Simulation summary

PbSi4C5 [I-4] was studied in GFN1-xTB (tight binding), where its calculated minimum direct energy gap equals 2.560 eV. Within TPSS, CsNa2LaI6 [R3] is found to have a calculated minimum direct energy gap of 3.441 eV.